First-principles data

low-density a-InGaZnO4 model with ρ = 4.75 g·cm⁻³, O atom (neighbours Ga at 1.86 Å (which has 4 O), In at 2.15 Å (5 O), In at 2.30 Å (5 O), In at 2.30 Å (4 O); 3.57 Å from the defect) at an O vacancy holding one H (charge 0; as H on metal; the missing O was bonded to 1 In, 1 Ga and 1 Zn; nearest metals Zn at 1.7 Å, Ga at 1.9 Å, In at 2.8 Å, Ga at 3.2 Å and Zn at 3.7 Å)
functional: r²SCAN
remark: a learned potential made the glass; it may ionize in a larger cell; this form is never the stable one in HSE06
spin-up minus spin-down s-electron count in the atomic PAW sphere: 0.008 electrons
p-orbital spin population in the atom's PAW sphere: 0.036 electrons

B adlayer on the Mo(111) surface, periodic surface cell of 1.2 square nanometres
functional: optB88-vdW//rev-vdW-DF2
remark: the surface itself rearranges
average formation energy per adsorbate with respect to BH3 and H2 gases, 14.1 adsorbates/nm²: -1.54 eV

isolated neutral Zn–Pb atom pair, lowest state identified, negative values mean the lead end is negative
functional: scalar-relativistic r2SCAN
electric dipole moment at an internuclear distance of 2.4 Å: -1.01 D

reaction Rh(CH2CHCHCH)(Cp)* → Rh(Cp)* + CH2CHCHCH* on Rh(111)
functional: harmonic transition-state theory on optB88-vdW//rev-vdW-DF2
remark: the same calculation in rev-vdW-DF2 missed its lab check on barriers
log10(k1/s⁻¹), forward step, T = 200 °C: 11.1
log10(k1/s⁻¹), forward step, T = 300 °C: 11.4
log10(k1/s⁻¹), forward step, T = 400 °C: 11.6
lg(k_rev/s⁻¹) at 300 °C, site-normalised, unit coverages: 10.9